DFT results

Calculations on CeLi2I8 in C2/m, no. 12 with r2SCAN+rVV10 yield a mean Bader basin volume (Li) of 4.2 Å³, a mean Bader basin volume (Ce) of 20.4 Å³ and a mean Bader basin volume (I) of 51.9 Å³.

With r2SCAN+rVV10, we obtain for Mn2Cd3Te5 in I-4m2, no. 119 a mean Bader basin volume (Cd) of 24.3 Å³, a mean Bader basin volume (Mn) of 17.4 Å³ and a mean Bader basin volume (Te) of 44.5 Å³.

Calculations on PuAcNa2Te4 in P2/m, no. 10 with r2SCAN+rVV10 yield a mean Bader basin volume (Na) of 10.4 Å³, a mean Bader basin volume (Ac) of 26.9 Å³, a mean Bader basin volume (Pu) of 23.8 Å³ and a mean Bader basin volume (Te) of 51.0 Å³.

Calculations on Sr2VB2O6 in R-3m, no. 166 with r2SCAN+U yield a mean Bader basin volume (Sr) of 16.2 Å³, a mean Bader basin volume (V) of 10.1 Å³, a mean Bader basin volume (B) of 1.5 Å³ and a mean Bader basin volume (O) of 13.8 Å³.

Calculations on Rb2Pb(CO3)2 in R-3m with r2SCAN yield a mean Bader basin volume (Rb) of 24.4 Å³, a mean Bader basin volume (Pb) of 22.8 Å³, a mean Bader basin volume (C) of 3.6 Å³ and a mean Bader basin volume (O) of 16.4 Å³.

With r2SCAN, we obtain for gadolinium scandium oxide (GdScO3) in Imma, no. 74 a mean Bader basin volume (Gd) of 15.1 Å³, a mean Bader basin volume (Sc) of 8.0 Å³ and a mean Bader basin volume (O) of 13.4 Å³.

Calculations on Sr3Fe2TeO9 in P-3c1 with r2SCAN+U yield a mean Bader basin volume (Sr) of 15.7 Å³, a mean Bader basin volume (Fe) of 7.5 Å³, a mean Bader basin volume (Te) of 8.2 Å³ and a mean Bader basin volume (O) of 12.8 Å³.

With r2SCAN, we obtain for CuMnTiS4 in Imma a mean Bader basin volume (Cu) of 13.4 Å³, a mean Bader basin volume (Mn) of 9.9 Å³, a mean Bader basin volume (Ti) of 8.9 Å³ and a mean Bader basin volume (S) of 23.0 Å³.

With r2SCAN+U, we obtain for CuAg2CaF6 in P21/c, no. 14 a mean Bader basin volume (Ag) of 19.0 Å³, a mean Bader basin volume (Ca) of 11.3 Å³, a mean Bader basin volume (Cu) of 8.8 Å³ and a mean Bader basin volume (F) of 13.2 Å³.

With r2SCAN, we obtain for Ag3PdHf2 in P4mm, no. 99 a mean Bader basin volume (Hf) of 14.3 Å³, a mean Bader basin volume (Pd) of 20.1 Å³ and a mean Bader basin volume (Ag) of 19.7 Å³.

Calculations on Ga3MgY2 in Fmmm, no. 69 with r2SCAN yield a mean Bader basin volume (Y) of 17.6 Å³, a mean Bader basin volume (Mg) of 7.8 Å³ and a mean Bader basin volume (Ga) of 28.1 Å³.

Calculations on BiK3F6 in P21/c, no. 14 with r2SCAN yield a mean Bader basin volume (K) of 20.2 Å³, a mean Bader basin volume (Bi) of 17.7 Å³ and a mean Bader basin volume (F) of 18.7 Å³.

Calculations on AlPd2Sc2 in Immm, no. 71 with r2SCAN yield a mean Bader basin volume (Sc) of 11.7 Å³, a mean Bader basin volume (Pd) of 27.0 Å³ and a mean Bader basin volume (Al) of 13.8 Å³.

With r2SCAN, we obtain for Y5La4 in I4/mmm, no. 139 a mean Bader basin volume (La) of 38.6 Å³ and a mean Bader basin volume (Y) of 33.5 Å³.

Calculations on AgPd3Mg in C2/c, no. 15 with r2SCAN yield a mean Bader basin volume (Mg) of 5.6 Å³, a mean Bader basin volume (Pd) of 18.5 Å³ and a mean Bader basin volume (Ag) of 17.0 Å³.

With r2SCAN, we obtain for Ti6MnRu5 in Immm a mean Bader basin volume (Ti) of 9.2 Å³, a mean Bader basin volume (Mn) of 15.3 Å³ and a mean Bader basin volume (Ru) of 19.9 Å³.

With r2SCAN, we obtain for FrLiN2H4 in P6222, no. 180 a mean Bader basin volume (Fr) of 39.7 Å³, a mean Bader basin volume (Li) of 3.3 Å³, a mean Bader basin volume (N) of 19.0 Å³ and a mean Bader basin volume (H) of 4.9 Å³.

Calculations on ordered Hf0.5Zr0.5O2 in P21/c, no. 14 with r2SCAN yield a mean Bader basin volume (Hf) of 10.0 Å³, a mean Bader basin volume (Zr) of 10.1 Å³ and a mean Bader basin volume (O) of 14.0 Å³.

Calculations on Bi2Ca2Ra2S in I4/mmm, no. 139 with r2SCAN+rVV10 yield a mean Bader basin volume (Ra) of 37.7 Å³, a mean Bader basin volume (Ca) of 15.1 Å³, a mean Bader basin volume (Bi) of 63.2 Å³ and a mean Bader basin volume (S) of 30.1 Å³.

With r2SCAN, we obtain for Mg2Sc in C2/m, no. 12 a mean Bader basin volume (Sc) of 19.6 Å³ and a mean Bader basin volume (Mg) of 22.7 Å³.

With r2SCAN, we obtain for Zn2AuNi in P4/mmm, no. 123 a mean Bader basin volume (Ni) of 12.5 Å³, a mean Bader basin volume (Au) of 19.1 Å³ and a mean Bader basin volume (Zn) of 11.3 Å³.

Calculations on Nb5Ge in Cmmm, no. 65 with r2SCAN yield a mean Bader basin volume (Nb) of 17.1 Å³ and a mean Bader basin volume (Ge) of 19.6 Å³.

Calculations on InAg2Ba in P63/mmc, no. 194 with r2SCAN yield a mean Bader basin volume (Ba) of 31.3 Å³, a mean Bader basin volume (Ag) of 26.9 Å³ and a mean Bader basin volume (In) of 30.5 Å³.

With r2SCAN, we obtain for PdCuAl2 in Fm-3m a mean Bader basin volume (Pd) of 24.1 Å³, a mean Bader basin volume (Cu) of 15.9 Å³ and a mean Bader basin volume (Al) of 7.1 Å³.